Relaxed structures from a DFT study of Se on Te's site in Bi3SbTe6 (R-3m)

They can include metastable forms and reference structures, such as a clean host or a free molecule. Learned potentials proposed many of the starting structures, and made any amorphous part.

A periodic cell (Bi18Sb6SeTe35), relaxed in r2SCAN+rVV10:
60
Lattice="-4.3691 -2.5225 -10.4233 8.7383 5.045 -10.4233 0 -15.1351 0" pbc="T T T"
Sb 4.369 -7.574 -18.826
Bi 4.37 -0.015 -18.815
Te 4.388 -10.031 -17.102
Te 2.244 -6.342 -17.087
Te 2.137 1.23 -17.122
Te 4.369 -2.518 -17.021
Te 0.01 -5.046 -14.255
Te 0.018 -12.679 -14.173
Te 2.252 -8.822 -14.186
Te 6.494 -8.818 -14.183
Te 4.373 -5.107 -14.189
Te 2.139 -1.212 -14.179
Te 6.595 -1.21 -14.186
Se 4.367 2.521 -13.928
Bi -2.178 -11.352 -12.473
Bi 0.026 -7.559 -12.495
Sb 4.384 -7.563 -12.467
Bi -2.169 -3.795 -12.48
Bi 2.188 -3.78 -12.476
Bi 6.579 -3.771 -12.488
Sb 0.004 0.003 -12.469
Bi 2.241 -11.379 -12.44
Bi 6.513 -11.372 -12.439
Bi 4.374 0.061 -12.449
Te -2.196 -13.871 -10.434
Te -4.361 -10.094 -10.428
Te 0.01 -10.097 -10.43
Te 4.372 -10.08 -10.405
Te -2.174 -6.314 -10.435
Te 2.189 -6.302 -10.434
Te 6.555 -6.299 -10.437
Te 0.005 -2.537 -10.43
Te 4.372 -2.513 -10.425
Te 2.172 1.251 -10.412
Te 6.566 1.254 -10.411
Bi -0.013 -12.621 -8.376
Bi -2.209 -8.824 -8.372
Bi 2.179 -8.822 -8.365
Bi 6.544 -8.823 -8.383
Bi 4.363 -5.068 -8.381
Sb -0.005 -5.044 -8.406
Bi -2.171 -1.258 -8.383
Bi 2.172 -1.274 -8.37
Bi 6.558 -1.27 -8.363
Sb 4.363 2.519 -8.395
Te -2.236 -11.38 -6.665
Te 2.237 -11.376 -6.665
Te -0.003 -7.502 -6.66
Te -2.121 -3.806 -6.686
Te 2.138 -3.82 -6.665
Te 4.379 0.058 -6.66
Te 4.371 -7.567 -6.6
Te -0.002 -0.002 -6.602
Te 0.008 -10.09 -3.83
Te 2.132 -6.279 -3.767
Te -0.024 -2.584 -3.755
Te 2.228 1.284 -3.765
Bi 0.002 -12.599 -2.058
Sb 0.013 -5.034 -2.041
Te -0.007 -0.008 -0.016

A periodic cell (Bi18Sb6SeTe35, charge +2), relaxed in r2SCAN+rVV10:
60
Lattice="-4.3691 -2.5225 -10.4233 8.7383 5.045 -10.4233 0 -15.1351 0" pbc="T T T"
Sb 4.327 -7.578 -18.936
Bi 4.377 -0.022 -18.713
Te 4.314 -9.997 -17.291
Te 2.142 -13.884 -17.078
Te 2.26 -6.391 -17.08
Te 4.386 -2.565 -16.985
Te 5.994 -9.313 -14.28
Te -0.011 -5.04 -14.287
Te 0.059 -12.66 -14.205
Se 4.72 -11.589 -14.245
Te 2.096 -8.728 -14.161
Te 4.359 -5.174 -14.201
Te 2.197 -1.222 -14.182
Te 6.602 -1.233 -14.168
Bi -2.184 -11.325 -12.55
Bi 2.211 -11.229 -12.471
Bi -0.085 -7.508 -12.455
Bi -2.13 -3.788 -12.491
Bi 2.171 -3.831 -12.521
Bi 6.608 -3.843 -12.543
Sb 0.089 0.008 -12.506
Sb 4.226 -7.595 -12.409
Bi 4.402 -0.179 -12.299
Bi 6.722 3.684 -12.151
Te -2.194 -13.869 -10.518
Te 0.013 -10.119 -10.483
Te 6.514 -6.319 -10.472
Te 4.388 -2.521 -10.486
Te 2.195 -13.857 -10.444
Te 4.329 -10.102 -10.411
Te -2.211 -6.295 -10.392
Te 2.159 -6.276 -10.42
Te 0.029 -2.526 -10.428
Te -4.288 -2.521 -10.346
Te 6.579 1.197 -10.334
Bi 6.508 -8.865 -8.46
Bi -2.226 -8.84 -8.38
Bi 2.155 -8.835 -8.368
Sb -0.051 -5.025 -8.386
Bi -2.113 -1.271 -8.356
Bi 2.168 -1.25 -8.389
Sb 4.388 2.498 -8.387
Bi 0.066 -12.613 -8.317
Bi 4.346 -5.148 -8.287
Bi 6.579 -1.312 -8.288
Te -2.263 -11.464 -6.721
Te -0.021 -7.517 -6.677
Te 2.123 -3.801 -6.675
Te 4.382 0.068 -6.652
Te 2.257 -11.372 -6.641
Te 4.356 -7.617 -6.591
Te -2.135 -3.763 -6.601
Te 0.031 0.009 -6.587
Te 0.015 -10.154 -3.853
Te 2.107 -6.248 -3.809
Te -0.006 -2.578 -3.702
Te 2.267 1.304 -3.745
Sb 0.026 -5.073 -2.041
Bi 0.165 -12.557 -1.916
Te 0.007 -7.558 -0.065

A periodic cell (Bi18Sb6SeTe35), relaxed in r2SCAN+rVV10:
60
Lattice="-4.3691 -2.5225 -10.4233 8.7383 5.045 -10.4233 0 -15.1351 0" pbc="T T T"
Bi 4.367 0.044 -18.872
Sb 4.364 -7.57 -18.816
Te 4.378 -10.035 -17.108
Te 2.245 -6.324 -17.091
Te 4.369 -2.449 -17.079
Te 2.156 1.24 -17.119
Te 0.005 -12.678 -14.18
Te 2.238 -8.791 -14.179
Te 6.506 -8.808 -14.158
Te 4.358 -5.106 -14.18
Te -0.058 -5.012 -14.195
Te 2.131 -1.22 -14.179
Te 6.607 -1.233 -14.181
Te 4.435 2.557 -14.189
Bi -2.184 -11.359 -12.463
Bi 2.213 -11.346 -12.472
Sb 4.379 -7.562 -12.451
Bi 0.005 -7.55 -12.47
Bi 2.177 -3.777 -12.466
Bi 6.575 -3.788 -12.474
Sb 0.011 0.007 -12.45
Bi 4.385 0.02 -12.468
Bi 6.606 -11.319 -12.395
Bi -2.218 -3.76 -12.411
Te -2.184 -13.868 -10.419
Te 0.002 -10.089 -10.423
Te 4.366 -10.086 -10.421
Te -2.179 -6.318 -10.427
Te 2.186 -6.307 -10.424
Te 6.549 -6.295 -10.421
Te 0.004 -2.524 -10.425
Te 4.369 -2.523 -10.423
Te 2.185 1.262 -10.424
Te 6.555 1.255 -10.423
Bi -0.015 -12.63 -8.378
Bi 6.589 -8.854 -8.446
Bi -2.203 -8.824 -8.382
Bi 2.195 -8.833 -8.372
Sb -0.006 -5.052 -8.398
Bi 4.365 -5.062 -8.378
Bi -2.231 -1.288 -8.435
Bi 2.16 -1.268 -8.385
Bi 6.556 -1.252 -8.375
Sb 4.364 2.517 -8.389
Te -2.237 -11.377 -6.666
Te 2.239 -11.391 -6.664
Te 4.431 -7.599 -6.653
Te 0.01 -7.506 -6.67
Te -2.133 -3.805 -6.686
Te 2.132 -3.82 -6.671
Te -0.059 -0.036 -6.655
Te 4.364 0.065 -6.667
Te 0.004 -10.163 -3.768
Te 2.126 -6.289 -3.756
Te 2.217 -13.851 -3.731
Te -0.011 -2.577 -3.738
Bi 0.006 -12.656 -1.975
Sb 0.008 -5.044 -2.03
Te -0.001 -7.568 0.001
Se -0.002 0 -0.003

A periodic cell (Bi18Sb6SeTe35, charge +2), relaxed in r2SCAN+rVV10:
60
Lattice="-4.3691 -2.5225 -10.4233 8.7383 5.045 -10.4233 0 -15.1351 0" pbc="T T T"
Bi 4.399 0.024 -18.861
Sb 4.363 -7.523 -18.837
Te 2.255 -6.298 -17.171
Te 4.319 -2.443 -17.137
Te 2.129 1.208 -17.097
Te 4.288 -9.877 -16.904
Te 0.082 -5.189 -14.456
Te 0.033 -12.679 -14.154
Te 4.363 -12.599 -14.241
Te 2.116 -1.22 -14.19
Te 2.245 -8.818 -14.099
Te 6.495 -8.75 -14.142
Te 4.323 -5.098 -14.149
Te 6.584 -1.29 -14.144
Bi -2.179 -3.967 -12.898
Bi 2.138 -3.837 -12.598
Bi 6.527 3.752 -12.623
Sb -0.005 -15.095 -12.463
Bi -0.004 -7.593 -12.475
Bi -2.187 -11.399 -12.441
Bi 2.205 -11.346 -12.381
Sb 4.372 -7.571 -12.367
Bi 6.561 -3.813 -12.4
Bi 4.375 -0.008 -12.432
Te -2.191 -6.304 -10.465
Se -3.328 -2.504 -10.461
Te 6.563 1.297 -10.469
Te -2.161 -13.867 -10.38
Te 0 -10.097 -10.409
Te 4.45 -10.092 -10.404
Te 2.146 -6.285 -10.433
Te 6.582 -6.341 -10.397
Te -0.68 -2.529 -10.4
Te 4.251 -2.521 -10.438
Te 2.162 1.24 -10.391
Sb 4.344 -12.598 -8.452
Bi 6.526 -1.256 -8.491
Bi -2.2 -8.777 -8.411
Bi 2.178 -8.82 -8.422
Sb -0.078 -5.078 -8.375
Bi 4.362 -5.044 -8.444
Bi -0.004 -12.583 -8.329
Bi 6.529 -8.785 -8.229
Bi 2.15 -1.222 -8.234
Bi -2.189 -16.21 -7.951
Te -2.26 -11.314 -6.685
Te 2.27 -11.336 -6.691
Te 0.012 -7.518 -6.651
Te 2.134 -3.848 -6.679
Te 4.36 0.038 -6.686
Te 4.38 -7.561 -6.613
Te -2.162 -3.835 -6.587
Te 0.082 -15.016 -6.376
Te -0.105 -2.704 -3.959
Te 2.27 1.31 -3.839
Te -0.018 -10.169 -3.747
Te 2.121 -6.336 -3.749
Sb -0.007 -5.093 -2.058
Bi 0.113 -12.656 -1.984
Te 0.002 -7.559 -0.021

A periodic cell (Bi18Sb6SeTe35, charge -2), relaxed in r2SCAN+rVV10:
60
Lattice="-4.3691 -2.5225 -10.4233 8.7383 5.045 -10.4233 0 -15.1351 0" pbc="T T T"
Sb 4.345 -7.587 -18.861
Bi 4.332 0.104 -18.842
Te 4.388 -10.04 -17.11
Te 2.235 -6.333 -17.086
Te 2.131 -13.903 -17.034
Te 4.339 -2.489 -17.032
Te -0.007 -5.002 -14.269
Te 0.011 -12.672 -14.206
Te 4.405 -12.588 -14.218
Te 2.238 -8.792 -14.183
Te 6.496 -8.818 -14.187
Te 4.372 -5.096 -14.208
Te 2.137 -1.223 -14.2
Te 6.614 -1.236 -14.183
Sb 0.017 -15.122 -12.463
Bi -2.191 -11.352 -12.492
Bi 2.207 -11.336 -12.48
Bi 0 -7.521 -12.51
Bi 2.182 -3.79 -12.492
Bi 6.592 -3.807 -12.508
Bi -2.255 -3.705 -12.457
Bi 4.394 0.014 -12.481
Sb 4.397 -7.555 -12.431
Bi 6.632 3.829 -12.412
Te -2.2 -13.87 -10.444
Te -0.016 -10.064 -10.437
Te 4.374 -10.074 -10.43
Te -2.196 -6.285 -10.431
Te 2.185 -6.305 -10.432
Te 6.567 -6.329 -10.431
Te -0.004 -2.539 -10.444
Te 4.386 -2.549 -10.438
Te 2.182 1.261 -10.439
Te 6.57 1.257 -10.432
Bi -2.27 -1.312 -8.467
Bi -0.031 -12.627 -8.391
Bi 6.626 -8.912 -8.417
Bi -2.222 -8.803 -8.359
Bi 2.186 -8.822 -8.384
Sb -0.028 -5.06 -8.438
Bi 4.374 -5.092 -8.359
Bi 2.16 -1.28 -8.393
Bi 6.562 -1.262 -8.385
Sb 4.348 2.507 -8.403
Te -2.242 -11.377 -6.684
Te 2.231 -11.392 -6.674
Te 0 -7.515 -6.66
Te -2.132 -3.797 -6.69
Te 2.135 -3.82 -6.687
Te -0.041 -0.027 -6.662
Te 4.356 0.058 -6.669
Te 4.383 -7.616 -6.607
Te 0.03 -10.117 -3.844
Te 2.141 -6.28 -3.786
Te -0.018 -2.575 -3.765
Te 2.231 1.288 -3.833
Bi 0.032 -12.714 -2.034
Sb 0.025 -5.024 -2.011
Te 0.002 -7.568 -0.009
Se 0.003 0.001 -0.025

A periodic cell (Bi18Sb6SeTe35), relaxed in r2SCAN+rVV10:
60
Lattice="-4.3691 -2.5225 -10.4233 8.7383 5.045 -10.4233 0 -15.1351 0" pbc="T T T"
Sb 4.368 -7.578 -18.823
Bi 4.358 -0.017 -18.792
Te 4.436 -10.061 -17.142
Te 2.244 -6.341 -17.092
Te 2.132 1.225 -17.094
Te 4.352 -2.521 -17.02
Te 2.236 -8.803 -14.18
Te 6.495 -8.79 -14.18
Te -0.002 -5.032 -14.219
Te 2.114 -1.24 -14.159
Te 6.609 -1.22 -14.181
Te 4.382 2.526 -14.246
Te -0.005 -12.738 -14.134
Te 4.306 -5.071 -14.128
Bi -2.191 -11.353 -12.469
Bi 2.211 -11.352 -12.469
Bi 0.011 -7.551 -12.474
Bi 6.57 -3.776 -12.471
Bi 4.384 0.018 -12.475
Bi 6.559 3.787 -12.473
Sb 4.372 -7.558 -12.443
Bi -2.108 -3.754 -12.39
Bi 2.131 -3.755 -12.4
Sb 0.002 -0.035 -12.406
Te -2.19 -13.861 -10.427
Te 2.186 -13.865 -10.425
Te -0.002 -10.087 -10.424
Te 4.369 -10.088 -10.424
Te 8.734 -10.087 -10.421
Te -2.184 -6.314 -10.422
Te 2.19 -6.315 -10.422
Te 6.554 -6.303 -10.424
Se -0.002 -2.525 -10.419
Te 4.378 -2.523 -10.428
Te 6.555 1.263 -10.425
Sb -0.008 -5.002 -8.455
Bi -2.125 -1.289 -8.456
Bi 2.11 -1.291 -8.453
Bi -0.01 -12.627 -8.379
Bi -2.211 -8.825 -8.374
Bi 2.187 -8.825 -8.38
Bi 6.542 -8.832 -8.375
Bi 4.362 -5.066 -8.371
Bi 6.549 -1.262 -8.376
Sb 4.349 2.51 -8.409
Te -2.234 -11.375 -6.666
Te 2.235 -11.381 -6.672
Te 0.003 -7.44 -6.717
Te -2.115 -3.798 -6.692
Te 2.129 -3.801 -6.693
Te 4.312 0.03 -6.722
Te 4.373 -7.571 -6.601
Te 0.003 -0.011 -6.633
Te -0.002 -10.087 -3.824
Te 2.132 -6.276 -3.755
Te 0.061 -2.544 -3.703
Te 2.239 1.28 -3.729
Bi 0.003 -12.59 -2.048
Sb 0.018 -5.03 -2.022
Te 0.002 -7.564 -0.001

A periodic cell (Bi18Sb6SeTe35, charge +2), relaxed in r2SCAN+rVV10:
60
Lattice="-4.3691 -2.5225 -10.4233 8.7383 5.045 -10.4233 0 -15.1351 0" pbc="T T T"
Te 4.366 -5.04 -20.834
Sb 4.399 -7.594 -18.858
Bi 4.375 -0.036 -18.851
Te 4.423 -10.096 -17.185
Te 2.101 -13.902 -17.118
Te 2.282 -6.38 -17.098
Te 4.417 -2.526 -17.053
Te -0.084 -12.546 -14.402
Te 2.161 -1.213 -14.269
Te 2.235 -8.845 -14.154
Te 0.047 -5.078 -14.214
Te 4.395 2.515 -14.245
Te 6.433 -8.784 -14.149
Te 4.277 -5.08 -14.112
Te 6.622 -1.189 -14.136
Sb -0.155 -15.054 -12.912
Bi 2.16 -11.357 -12.598
Bi -2.192 -3.795 -12.615
Bi -2.225 -11.344 -12.474
Bi 4.394 -0.001 -12.465
Bi 6.549 -11.327 -12.433
Bi 0.007 -7.566 -12.401
Sb 4.359 -7.555 -12.365
Bi 6.521 -3.755 -12.446
Bi 2.183 -3.675 -12.406
Te -2.211 -13.868 -10.455
Te -4.324 -2.523 -10.464
Se 0.507 -1.647 -10.454
Te 4.323 -10.167 -10.445
Te 0.003 -10.149 -10.432
Te 2.182 -6.276 -10.405
Te 6.561 -6.309 -10.448
Te -2.146 -6.244 -10.411
Te 4.38 -2.508 -10.386
Te 1.805 0.648 -10.407
Te 6.531 1.255 -10.395
Bi 2.201 -8.829 -8.458
Bi 6.534 -8.841 -8.497
Bi -0.06 -12.673 -8.356
Bi -2.198 -8.843 -8.424
Bi 4.399 -5.073 -8.39
Bi -2.132 -1.239 -8.431
Bi 6.595 -1.284 -8.335
Sb 0.022 -5.071 -8.223
Sb 4.373 2.482 -8.219
Bi 2.302 -1.365 -7.966
Te -2.249 -11.372 -6.659
Te 2.203 -11.352 -6.67
Te 4.401 -7.587 -6.699
Te 0.018 -7.481 -6.677
Te -2.143 -3.798 -6.655
Te -0.039 -15.156 -6.516
Te 2.208 -3.965 -6.463
Te 4.506 0.069 -6.451
Te 2.079 -13.887 -3.994
Te -0.057 -10.054 -3.811
Te 2.111 -6.271 -3.677
Te 0.021 -2.591 -3.744
Bi -0.032 -12.585 -2.09
Sb 0.025 -5.041 -1.922

A periodic cell (Bi18Sb6SeTe35, charge +4), relaxed in r2SCAN+rVV10:
60
Lattice="-4.3691 -2.5225 -10.4233 8.7383 5.045 -10.4233 0 -15.1351 0" pbc="T T T"
Sb 4.305 -7.549 -18.759
Bi 4.363 -0.044 -18.756
Te 4.416 -10.11 -17.071
Te 2.236 -6.391 -17.074
Te 2.131 1.118 -17.062
Te 4.328 -2.551 -16.999
Te 0 -12.219 -14.608
Te 0.038 -5.137 -14.305
Te 6.483 -8.855 -14.156
Te 4.496 -5.302 -14.198
Te 4.412 2.486 -14.196
Te 2.288 -8.789 -14.148
Te 6.593 -1.229 -14.105
Te 1.969 -1.368 -13.848
Sb -0.468 -14.693 -12.591
Bi -2.224 -11.212 -12.563
Bi -2.061 -3.726 -12.608
Bi 2.211 -11.311 -12.521
Bi 2.34 -4.211 -12.538
Sb 4.425 -7.666 -12.364
Bi -0.022 -7.593 -12.423
Bi 6.594 -3.785 -12.427
Bi 4.404 0.066 -12.378
Bi 6.61 3.779 -12.432
Se 0.594 -1.795 -11.655
Te -2.228 -13.893 -10.453
Te 2.172 -13.84 -10.39
Te 4.342 -10.182 -10.398
Te -4.351 -10.112 -10.431
Te 0.006 -10.085 -10.404
Te 2.204 -6.393 -10.406
Te 6.548 -6.365 -10.372
Te -2.151 -6.251 -10.44
Te 4.334 -2.629 -10.356
Te -4.319 -2.527 -10.386
Te 6.56 1.225 -10.357
Bi -0.029 -12.642 -8.376
Bi 6.57 -8.955 -8.364
Bi -2.217 -8.808 -8.414
Bi 4.321 -4.959 -8.398
Bi 6.561 -1.259 -8.372
Bi 2.179 -1.194 -8.353
Sb 4.317 2.479 -8.421
Bi 2.183 -8.931 -8.342
Sb -0.032 -5.089 -8.229
Bi -2.197 -1.303 -8.235
Te -2.246 -11.374 -6.693
Te 2.191 -11.424 -6.669
Te 4.316 -0.002 -6.669
Te 0.023 -15.118 -6.552
Te -0.023 -7.476 -6.645
Te 2.162 -3.802 -6.621
Te -2.135 -3.851 -6.541
Te 4.375 -7.727 -6.419
Te 2.121 -13.741 -3.84
Te -0.026 -10.066 -3.798
Te 2.076 -6.191 -3.759
Te 0.075 -2.548 -3.717
Bi -0.128 -12.583 -2.007
Sb 0.021 -5 -1.955

A periodic cell (Bi18Sb6SeTe35, charge -2), relaxed in r2SCAN+rVV10:
60
Lattice="-4.3691 -2.5225 -10.4233 8.7383 5.045 -10.4233 0 -15.1351 0" pbc="T T T"
Sb 4.383 -7.601 -18.83
Bi 4.36 -0.005 -18.799
Te 4.4 -10.092 -17.124
Te 2.255 -6.348 -17.105
Te 2.109 1.201 -17.085
Te 4.36 -2.513 -17.037
Te 0.023 -12.595 -14.239
Te 6.486 -8.783 -14.168
Te 2.249 -8.74 -14.176
Te -0.014 -4.985 -14.226
Te 2.113 -1.224 -14.2
Te 6.625 -1.197 -14.19
Te 4.379 2.516 -14.23
Te 4.338 -5.042 -14.147
Bi -2.136 -11.366 -12.534
Bi 2.161 -11.364 -12.51
Bi 0.024 -7.528 -12.454
Bi 6.604 -3.791 -12.477
Bi 4.376 0.008 -12.472
Bi 6.537 -11.316 -12.445
Sb 4.356 -7.532 -12.444
Bi -2.131 -3.755 -12.389
Bi 2.126 -3.716 -12.432
Sb 0.033 -0.172 -12.363
Te 2.173 -13.847 -10.464
Te -2.174 -13.886 -10.43
Te -4.347 -10.125 -10.413
Te -0.001 -10.088 -10.425
Te 8.722 -10.069 -10.414
Te 4.347 -10.05 -10.434
Te -2.176 -6.332 -10.382
Te 2.174 -6.29 -10.418
Te 6.554 -6.304 -10.425
Se 0.002 -2.523 -10.422
Te 4.388 -2.544 -10.433
Te 6.554 1.264 -10.424
Sb -0.031 -4.869 -8.482
Bi 2.134 -1.289 -8.463
Bi -0.023 -12.646 -8.392
Sb 4.348 -12.614 -8.436
Bi 6.505 -8.818 -8.372
Bi 4.355 -5.088 -8.381
Bi -2.126 -1.325 -8.414
Bi 6.573 -1.29 -8.403
Bi -2.162 -8.813 -8.334
Bi 2.133 -8.811 -8.312
Te -2.248 -11.437 -6.671
Te 2.239 -11.416 -6.685
Te 2.121 -3.79 -6.72
Te 4.332 0.041 -6.744
Te -0.025 -7.584 -6.605
Te -2.113 -3.817 -6.647
Te 0.015 -0.056 -6.627
Te 4.345 -7.584 -6.549
Te 0.023 -10.075 -3.875
Te 2.132 -6.239 -3.74
Te 0.038 -2.562 -3.685
Te 2.249 1.268 -3.708
Bi 0.019 -12.569 -2.045
Sb 0.021 -5.041 -1.992

A periodic cell (Bi18Sb6SeTe35, charge -1, atomic moments summing to 0.6 μB), relaxed in r2SCAN+rVV10:
60
Lattice="-4.3691 -2.5225 -10.4233 8.7383 5.045 -10.4233 0 -15.1351 0" pbc="T T T"
Sb 4.368 -7.583 -18.821
Bi 4.364 -0.01 -18.806
Te 4.421 -10.065 -17.145
Te 2.241 -6.333 -17.101
Te 2.133 1.223 -17.098
Te 4.36 -2.511 -17.03
Te 2.241 -8.785 -14.179
Te 6.5 -8.798 -14.172
Te -0.006 -5.015 -14.216
Te 2.104 -1.244 -14.158
Te 6.606 -1.219 -14.177
Te 4.377 2.517 -14.235
Te 0 -12.709 -14.134
Te 4.319 -5.066 -14.123
Bi -2.184 -11.352 -12.479
Bi 2.2 -11.354 -12.476
Bi 6.557 -11.345 -12.467
Bi 0.015 -7.548 -12.469
Bi 6.571 -3.778 -12.472
Bi 4.374 0.01 -12.464
Sb 4.373 -7.551 -12.447
Bi -2.1 -3.749 -12.382
Bi 2.113 -3.74 -12.393
Sb 0.008 -0.064 -12.391
Te -2.188 -13.863 -10.428
Te 2.179 -13.855 -10.434
Te -4.362 -10.102 -10.421
Te -0.002 -10.088 -10.424
Te 4.361 -10.073 -10.428
Te 8.731 -10.079 -10.419
Te -2.177 -6.324 -10.413
Te 2.189 -6.313 -10.422
Te 6.554 -6.303 -10.424
Se -0.001 -2.524 -10.42
Te 4.381 -2.532 -10.428
Te 6.554 1.263 -10.426
Sb -0.01 -4.976 -8.466
Bi -2.111 -1.301 -8.459
Bi 2.104 -1.295 -8.464
Bi -0.016 -12.629 -8.382
Bi -2.202 -8.823 -8.369
Bi 2.182 -8.826 -8.369
Bi 6.54 -8.83 -8.376
Bi 4.36 -5.072 -8.378
Bi 6.551 -1.263 -8.381
Sb 4.35 2.512 -8.417
Te -2.24 -11.391 -6.666
Te 2.241 -11.394 -6.68
Te -0.002 -7.47 -6.715
Te -2.104 -3.796 -6.695
Te 2.125 -3.795 -6.707
Te 4.318 0.038 -6.729
Te 4.367 -7.576 -6.591
Te 0.009 -0.029 -6.635
Te 0.005 -10.083 -3.833
Te 2.125 -6.263 -3.745
Te 0.053 -2.553 -3.695
Te 2.243 1.273 -3.717
Bi 0.008 -12.584 -2.043
Sb 0.017 -5.031 -2.012

A periodic cell (Bi18Sb6SeTe35, charge +3, atomic moments summing to 0.6 μB), relaxed in r2SCAN+rVV10:
60
Lattice="-4.3691 -2.5225 -10.4233 8.7383 5.045 -10.4233 0 -15.1351 0" pbc="T T T"
Sb 4.396 -7.596 -18.858
Bi 4.371 -0.046 -18.859
Te 4.423 -10.098 -17.185
Te 2.101 -13.919 -17.117
Te 2.285 -6.387 -17.097
Te 4.407 -2.531 -17.059
Te -0.08 -12.534 -14.406
Te 2.14 -1.214 -14.276
Te 2.242 -8.837 -14.163
Te 0.046 -5.076 -14.215
Te 4.397 2.524 -14.235
Te 6.439 -8.779 -14.148
Te 4.288 -5.083 -14.11
Te 6.631 -1.184 -14.133
Sb -0.145 -15.046 -12.909
Bi 2.159 -11.338 -12.594
Bi -2.194 -3.81 -12.606
Bi -2.228 -11.342 -12.487
Bi 4.398 0.004 -12.482
Bi 6.55 -11.32 -12.431
Bi 0.01 -7.569 -12.411
Sb 4.357 -7.553 -12.362
Bi 6.526 -3.752 -12.443
Bi 2.189 -3.696 -12.411
Te -2.209 -13.853 -10.466
Te -4.322 -2.513 -10.453
Se 0.502 -1.621 -10.475
Te 4.319 -10.174 -10.435
Te -4.365 -10.083 -10.421
Te 0.002 -10.143 -10.43
Te 2.186 -6.283 -10.408
Te 6.553 -6.312 -10.442
Te -2.14 -6.239 -10.412
Te 4.382 -2.529 -10.373
Te 1.812 0.656 -10.412
Te 6.525 1.241 -10.406
Bi 6.531 -8.843 -8.488
Bi -0.062 -12.662 -8.358
Bi -2.196 -8.848 -8.423
Bi 2.198 -8.831 -8.445
Bi 4.4 -5.074 -8.374
Bi -2.133 -1.241 -8.418
Bi 6.603 -1.294 -8.344
Sb 0.021 -5.083 -8.229
Sb 4.371 2.488 -8.216
Bi 2.294 -1.368 -7.976
Te -2.254 -11.377 -6.662
Te 2.202 -11.361 -6.669
Te 4.397 -7.609 -6.663
Te 0.007 -7.482 -6.67
Te -2.154 -3.811 -6.669
Te 2.207 -3.971 -6.457
Te -0.02 -0.014 -6.505
Te 4.501 0.046 -6.461
Te 2.09 -13.868 -3.972
Te -0.058 -10.047 -3.813
Te 2.115 -6.251 -3.702
Te 0.018 -2.582 -3.745
Bi -0.045 -12.575 -2.083
Sb 0.026 -5.039 -1.923

A periodic cell (Bi36Sb12SeTe71), relaxed in r2SCAN+rVV10:
120
Lattice="-4.3691 -12.6126 10.4233 -13.1074 2.5225 10.4233 -13.1074 -2.5225 -10.4233" pbc="T T T"
Te -15.34 -3.81 -6.716
Te -13.109 -2.525 -3.795
Te -15.361 -6.276 -3.728
Te -17.484 -2.597 -3.728
Te -8.733 -2.596 -3.726
Bi -15.306 -8.841 -2.032
Sb -17.48 -5.048 -2.002
Bi -13.112 -5.036 -2.037
Sb -8.74 -5.046 -2.001
Bi -19.678 -1.267 -2.032
Bi -15.285 -1.271 -2.037
Bi -10.933 -1.272 -2.034
Bi -6.539 -1.269 -2.028
Te -15.291 -11.349 -0.004
Te -17.478 -7.567 -0.001
Te -13.107 -7.566 -0.001
Te -8.739 -7.567 0
Te -24.023 -3.788 0.003
Te -19.66 -3.784 0.001
Te -15.292 -3.784 0
Te -10.924 -3.786 0
Te -6.557 -3.786 0.005
Te -13.108 0 0
Te -8.742 -0.001 0.002
Te -4.375 -0.001 0.003
Se -0.002 0 -0.001
Bi -19.616 -13.895 1.962
Bi -15.334 -13.897 1.964
Bi -21.842 -10.102 2.032
Sb -17.477 -10.087 2.005
Bi -13.111 -10.105 2.028
Bi -24.04 -6.293 2.031
Bi -19.649 -6.298 2.034
Bi -15.302 -6.297 2.033
Bi -10.914 -6.3 2.035
Bi -6.564 -6.299 2.037
Bi -26.211 -2.469 1.964
Sb -21.841 -2.518 2.009
Bi -17.474 -2.53 2.034
Sb -13.105 -2.519 2.003
Bi -8.739 -2.533 2.037
Sb -4.369 -2.52 2.013
Te -21.779 -12.647 3.741
Te -17.475 -12.551 3.706
Te -13.17 -12.647 3.74
Te -24.091 -8.861 3.728
Te -19.599 -8.865 3.728
Te -15.354 -8.866 3.725
Te -10.866 -8.87 3.725
Te -6.615 -8.867 3.728
Te -26.213 -4.968 3.741
Te -21.844 -4.972 3.727
Te -13.108 -4.973 3.727
Te -4.367 -4.979 3.732
Te -23.976 -1.288 3.709
Te -19.716 -1.291 3.73
Te -15.226 -1.293 3.726
Te -10.986 -1.295 3.728
Te -6.497 -1.292 3.733
Te -17.474 -5.041 3.793
Te -8.739 -5.044 3.796
Te -21.846 -7.568 6.628
Te -13.111 -7.571 6.631
Te -24.088 -11.32 6.691
Te -19.6 -11.318 6.696
Te -15.358 -11.32 6.698
Te -10.869 -11.322 6.693
Te -6.609 -11.325 6.716
Te -26.217 -7.633 6.692
Te -17.477 -7.639 6.698
Te -8.741 -7.641 6.696
Te -4.371 -7.644 6.682
Te -23.97 -3.746 6.696
Te -19.719 -3.742 6.699
Te -15.231 -3.746 6.699
Te -10.986 -3.748 6.696
Te -6.494 -3.75 6.695
Te -13.11 -0.06 6.718
Te -17.414 0.035 6.686
Te -8.805 0.035 6.681
Sb -26.216 -10.092 8.411
Bi -21.847 -10.078 8.388
Sb -17.48 -10.094 8.421
Bi -13.112 -10.082 8.391
Sb -8.743 -10.094 8.414
Bi -24.021 -6.313 8.387
Bi -19.671 -6.311 8.39
Bi -15.283 -6.315 8.391
Bi -10.936 -6.315 8.39
Bi -6.545 -6.319 8.391
Bi -17.474 -2.506 8.395
Sb -13.108 -2.525 8.419
Bi -8.743 -2.51 8.392
Bi -4.374 -10.143 8.46
Bi -15.248 1.286 8.465
Bi -10.968 1.283 8.459
Te -26.21 -12.611 10.42
Te -21.843 -12.611 10.422
Te -24.028 -8.826 10.419
Te -19.66 -8.826 10.424
Te -15.293 -8.829 10.424
Te -10.924 -8.829 10.423
Te -6.562 -8.823 10.42
Te -17.478 -5.046 10.425
Te -13.106 -5.045 10.425
Te -8.739 -5.045 10.423
Te -15.294 -1.264 10.428
Sb -21.845 -7.566 12.426
Sb -13.104 -7.563 12.426
Bi -24.045 -11.344 12.452
Bi -19.651 -11.34 12.458
Bi -15.3 -11.341 12.461
Bi -10.907 -11.345 12.457
Bi -17.473 -7.576 12.461
Bi -15.279 -3.771 12.456
Te -21.852 -10.017 14.15
Te -17.476 -10.087 14.219
Te -13.1 -10.015 14.152
Te -15.223 -6.335 14.152
Te -15.245 -8.801 17.139
